DFT (r2SCAN) run on amorphous Ga-Zn-O with Ga:Zn = 1:5, H atom (neighbours Zn at 1.63 Å (which has 3 O), Zn at 1.71 Å (3 O); nearest O at 2.49 and 2.79 Å) at an O vacancy holding one H (charge 0; as H on metal; the missing O was bonded to 5 Zn; nearest metals Zn at 2.0 Å, Zn at 2.2 Å, Zn at 2.2 Å, Zn at 2.4 Å and Zn at 2.5 Å) (remark: not checked against measurements; a learned potential made the glass; it may ionize in a larger cell; this form is never the stable one in HSE06) finished: ¹H isotropic hyperfine parameter a = 49.5 MHz, principal ¹H hyperfine coupling constant of least magnitude = 46.9 MHz, second-strongest principal hyperfine coupling to the hydrogen-1 nucleus = 47.2 MHz, principal ¹H hyperfine coupling constant of greatest magnitude = 54.4 MHz
DFT (r2SCAN) run on amorphous In-Ga oxide (In:Ga = 1:1), H atom (neighbours Ga at 1.55 Å (which has 3 O), In at 1.95 Å (6 O); nearest O at 2.33 and 2.38 Å) at an O vacancy with one H 3.1 Å away (charge 0; as H on metal; the missing O was bonded to 1 In and 2 Ga; the metals nearest to the vacant site are Ga at 1.9 Å, Ga at 2.2 Å, In at 2.2 Å, Ga at 2.6 Å and Ga at 3.5 Å) (remark: not checked against measurements; a learned potential made the glass; it may ionize in a larger cell; this form is never the stable one in HSE06) finished: ¹H isotropic hyperfine parameter a = 8.9 MHz, principal ¹H hyperfine coupling constant of least magnitude = 7.1 MHz, second-strongest principal hyperfine coupling to the hydrogen-1 nucleus = 7.8 MHz, principal ¹H hyperfine coupling constant of greatest magnitude = 11.8 MHz
LAK on r2SCAN geometries run on amorphous In-Ga-O with In:Ga = 1:2, H that isn't a hydroxyl's at an O vacancy holding one H (charge 0; with one electron trapped on metals) (remark: not checked against measurements; a learned potential made the glass; such forms are almost never the stable ones; some sites may ionize in a larger cell; some sites have a separate and much higher structure than the next lower charge's) finished: mean value of the isotropic ¹H hyperfine parameter over 22 sites = 46 MHz, A_iso(¹H) (min. of 22 sites) = -7.0 MHz, highest ¹H isotropic hyperfine coupling A_iso among 22 sites = 164 MHz, standard deviation (1σ) of the ¹H isotropic hyperfine coupling constant over 22 sites = 52 MHz, a_iso(¹H), mean of 7 sites with 2 Ga bonded = 16 MHz, a_iso(¹H), mean of 3 sites with 2 In bonded = 77 MHz
DFT (r2SCAN) run on In-Ga-Zn oxide (amorphous, 1:1:2 metal atomic ratio), H atom (neighbours Zn at 1.63 Å (which has 3 O), Zn at 1.82 Å (3 O); nearest O at 2.77 and 2.79 Å) at an O vacancy holding one H (charge 0; as H on metal; the missing O was bonded to 1 In and 2 Zn; nearest metals Zn at 1.7 Å, Zn at 2.0 Å, In at 2.3 Å, Zn at 3.0 Å and Zn at 3.1 Å) (remark: not checked against measurements; a learned potential made the glass; this form is never the stable one in HSE06) finished: ¹H isotropic hyperfine parameter a = 39.2 MHz, principal ¹H hyperfine coupling constant of least magnitude = 36.6 MHz, second-strongest principal hyperfine coupling to the hydrogen-1 nucleus = 37.3 MHz, principal ¹H hyperfine coupling constant of greatest magnitude = 43.9 MHz